First-principles data

WTa3Te8 (space group P-6m2, no. 187), at 4 GPa | rev-vdW-DF2 | volume: 24.5 Å^3/atom